First-principles data

| compound | space group | system | functional | remark | result |
|---|---|---|---|---|---|
| ordered In₀.₇₅Ga₀.₂₅N | Cm, No. 8 | (111̄) face, InGaN₂-terminated, with In₂N₂ beneath, from the bulk band edges | r²SCAN | - | electron affinity 5.41 eV |
| olivine-type Mg₂GeSe₄ | - | missing Mg atom, 4c site (0.23, 0.25, 0.5) | r²SCAN with HSE06 band edges | further charges may be stable | transition level above valence band (0/-1) 0.79 eV; transition level below conduction band (0/-1) 1.64 eV; transition level above valence band (-1/-2) 0.99 eV; transition level below conduction band (-1/-2) 1.44 eV |